Calculated properties

crystal; symmetry; theory; result
AgBe₂InTe₄; I4̄; hybrid DFT (HSE06); calculated least direct gap 1.66 eV
SrIn2P2; P63/mmc; hybrid DFT (HSE06); "calculated least direct gap 0.97 eV; density 4.79 g/cm³; energy above competing phases -61 meV/atom"
KCu₃O₂; R3m; hybrid DFT (HSE06); calculated least direct gap 2.52 eV
RaSrHf2O6; P4/mmm; hybrid DFT (HSE06); calculated least direct gap 5.45 eV